Simulation summary

compound  symmetry  method  ΔE_f [eV per atom]
niobium platinum sulfide (NbPtS₄)  P2/m  PBE+D3(BJ)  -0.65
CHf₂Te₂  I4/mmm  LDA  -0.47
ordered AlP₀.₂As₀.₈  I4̄m2  PBEsol  -0.46
GeSc₂Se₂Te₂  R3m  rVV10  -1.06